K2GeSe3 (P-1) by HSE06 -> computed VBM–CBM gap 2.7 eV
ZnNiSi2O6 (Pbca) by r²SCAN+U -> formation enthalpy -2.5 eV atom⁻¹
Heusler Rh₂MnGe (Fm3̄m) by r2SCAN -> degree of current spin polarization (negative when minority-spin dominated) 91 %, smallest unscreened plasma frequency for any polarisation direction 4.68 eV, ħω_p (largest principal component) 4.68 eV, resistivity–MFP product 15.5 10⁻¹⁶ Ω m², ρ0λ along the optimal transport axis 15.5 10⁻¹⁶ Ω m², highest ρλ among the transport axes 15.5 10⁻¹⁶ Ω m²
Zr4BN3 (C2/m) by r2SCAN -> bulk elastic modulus 234 GPa